Simulation summary

Compound, Symmetry, Case, Functional, Result
monoclinic zirconium oxide, P2_1/c, "C_O-Al_Zr pair, defect charge +3, O site with CN = 3, C1 point symmetry", RPBE at r2SCAN's lattice, ⟨d(C–O)⟩ over 2 O neighbors of the defect C 1.297 Å; ⟨d(Al–O)⟩ over 2 O neighbors of the defect Al 1.853 Å
monoclinic hafnium dioxide, -, "point defect C_i, q = +1, point group C1", RPBE at r2SCAN's lattice, ⟨d(C–O)⟩ over 2 O neighbors of the defect C 1.430 Å